formula; symmetry; method; remark; ΔH_f [eV per atom]
titanium orthosilicate; I4_1md, #109; SCAN; doubtful: it includes the strain energy of another functional's geometry; -3.10
RhAg8; I4/mmm; r2SCAN; -; 0.08
Ta3W3C2N4; P3m1; PET-OMAD-S (machine-learned potential); -; -0.79
Rh5Ti; Cmmm, #65; LDA; doubtful: it includes the strain energy of another functional's geometry; -0.41
NiTa4P; P4/mcc, #124; r2SCAN+rVV10; -; -0.52
Zr2HfN; Immm, #71; HSE06; doubtful: it includes the strain energy of another functional's geometry; -0.99
ZrIr2Cu; P4/mmm; r2SCAN; -; -0.59
ordered ScAs0.5Sb0.5; R-3m, #166; OFR2; doubtful: it includes the strain energy of another functional's geometry; -1.26
Zr3TiSe8; R-3m; rev-vdW-DF2; -; -1.29
ordered Sr0.5Ca1.5Si0.5Ge0.5; Pm, #6; HSE06; -; -0.56
VGa3; I4/mmm; PBEsol; -; -0.22
La5SiTe4; I4/m, #87; TM; doubtful: it includes the strain energy of another functional's geometry; -1.51